crystal  case  functional  remark  result
(112̄0) face of 4H-SiC, initially bare, after uptake of 11.2 H per square nanometre  reaction 1/2 H2(g) → H(surface), 1.07 nm² cell  r²SCAN+rVV10  this method missed its lab check on metals  mean reaction energy (from zero up to this coverage) -1.30 eV; mean reaction energy (from 7.5 per nm² up to this coverage) -1.31 eV
Ge(110), with one H on each top Ge atom, after replacing 2.2 H per nm² by Br  reaction H(surface) + 1/2 Br2(g) → Br(surface) + 1/2 H2(g), 1.36 nm² cell  HSE06//r²SCAN+rVV10  r2SCAN+rVV10 missed its lab check on metals  mean reaction energy (from zero up to this coverage) -1.20 eV
initially bare Si(100), with buckled dimers (p(2×2)), after adsorbing 10.2 S per nm²  reaction 1/2 S2(g) → S(surface), 1.18 nm² cell  rev-vdW-DF2//r²SCAN+rVV10  r2SCAN+rVV10 missed its lab check on metals; a rebuilt layer, which a real surface needn't reach  mean reaction energy (from zero up to this coverage) -2.17 eV; mean reaction energy (from 6.8 per nm² up to this coverage) -1.76 eV